First-principles data

Pd_{Ti} in antiferrodistortive SrTiO₃ (charge -2, spin 1, about Ci symmetry, nucleus: Ti with 6 O at 1.80 to 2.02 Å, 3.89 Å from the atom with the most spin, mean of 2 alike) was studied in HSE06 (remark: hardly checked against measurements for such a metal; much of the isotropic part may be the PAW potential's error; some of the distortion may be the host's own; the orbital term is left out, and may be large), where its principal titanium-47 hyperfine parameter closest to zero equals -2.65 MHz, its ⁴⁷Ti principal hyperfine coupling constant (intermediate in magnitude) equals -2.76 MHz, its principal value of A(⁴⁷Ti) with the largest magnitude equals -4.53 MHz and its core correction A1c to the isotropic ⁴⁷Ti HFCC equals 0.84 MHz.